{"formula": "(100)-oriented AlGa2In2N5 surface", "sg": "C2, monoclinic", "case": "film thickness 11.1 Å", "xc": "DFT-PBEsol", "surface energy [J/m²]": 2.46}
{"formula": "(110)-oriented BiRuSc2 surface", "sg": "P4/mmm, tetragonal", "case": "film thickness 9.2 Å", "xc": "DFT-HSE06", "remark": "doubtful: it includes the strain energy of another functional's geometry", "surface energy [J/m²]": 1.29}
{"formula": "Mg2Cr2O7", "sg": "C2/m", "case": "(110) surface, 4.9 Å film", "xc": "DFT (LDA)", "remark": "doubtful: it includes the strain energy of another functional's geometry", "surface energy [J/m²]": 1.00}
{"formula": "Nb2VC2", "sg": "C2/m", "case": "(001) surface, 5.5 Å film", "xc": "DFT-PBEsol", "surface energy [J/m²]": 2.81}
{"formula": "Sc3As2S", "sg": "Immm", "case": "(001) surface, 11.3 Å film", "xc": "PET-MAD-S 1.6 (machine-learned potential)", "surface energy [J/m²]": 1.55}
{"formula": "(11-20)-oriented BaLiP surface", "sg": "P-6m2, hexagonal", "case": "film thickness 13.1 Å", "xc": "DFT-r2SCAN", "surface energy [J/m²]": 0.75}
{"formula": "(110)-oriented BiNbZr2 surface", "sg": "P4/mmm, tetragonal", "case": "film thickness 7.8 Å", "xc": "MACE-MPA-0 (machine-learned potential)", "surface energy [J/m²]": 1.14}
{"formula": "Ca2CrNbO6", "sg": "P21/c", "case": "(010) surface, 11.0 Å film", "xc": "r2SCAN+rVV10", "remark": "not the ground state; doubtful: it includes the strain energy of another functional's geometry", "surface energy [J/m²]": 1.74}